Calculated properties

1. Ti2CuAl(110) surface (Pmmm, orthorhombic), slab thickness = 9.2 Å: rev-vdW-DF2 work function 4.4 eV
2. wurtzite aluminum phosphide (P63mc, hexagonal), germanium atom occupying a phosphorus lattice site, 1 in every 18 substituted: PET-MAD-S 1.6 (machine-learned potential) substitution energy 2.7 eV
3. ordered Na0.5Li1.5S (Fd-3m, cubic), neutral fluorine interstitial, periodic cell with 24 atoms: DFT-r2SCAN net spin moment of the cell 1 μB, largest spin moment on one atom 0.118 μB
4. Heusler Ni2MnSn (Fm-3m): DFT-r2SCAN density of states within about 0.4 eV of the Fermi level 0.574 states/eV per atom, spin polarisation near the Fermi level -30.67 %, largest spin moment on one atom 3.881 μB
5. CaMgF4 (P4/mmm, tetragonal), bismuth atom occupying a calcium lattice site, 1 in every 4 substituted: DFT-PBE net spin moment of the cell 1 μB, largest spin moment on one atom 0.286 μB
6. BiSbSeTe2 (R3m), sheet, 2 layers: PBEsol+D3 (remark: doubtful) electron affinity 4.2 eV
7. MgZnO2 (P3m1), In substituting for Zn (site 1 of 2), 1 in 8: DFT-PBEsol substitution energy 1.1 eV
8. L12 Zr3Al(111) surface, slab thickness = 7.6 Å: DFT-PBE work function 4.0 eV